DFT results

Q: What does DFT-PBEsol give for La2PdGa (space group Amm2)?
A: The wavenumber of the lowest-lying optical phonon at the Brillouin zone centre (negative if imaginary) is 52.03 cm⁻¹.

Q: What does DFT-r2SCAN give for Be₂CuScTe₄ (space group I4̄2m, tetragonal)?
A: The wavenumber of the lowest-lying optical phonon at the Brillouin zone centre (negative if imaginary) is 69.70 cm⁻¹, the mean electronic dielectric constant ε_∞ is 8.285 and the directionally averaged long-wavelength refractive index is 2.878.

Task: estimate the DFT-PBEsol result for YPtZnAl₂ (space group I4mm, tetragonal).
Answer: wavenumber of the lowest-lying optical phonon at the Brillouin zone centre (negative if imaginary) 87.35 cm⁻¹, phonon-induced electrical resistivity parallel to the basal plane at 300 K 18.44 μΩ cm, phonon-limited electrical resistivity ρ_c at 300 K 24.24 μΩ cm, electron-phonon coupling strength λ 0.493 and electronic mean free path at T = 300 K 6.081 nm

Q: What does DFT-r2SCAN give for Ta₅Pt (space group Cmmm, orthorhombic)?
A: The wavenumber of the lowest-lying optical phonon at the Brillouin zone centre (negative if imaginary) is 101.8 cm⁻¹.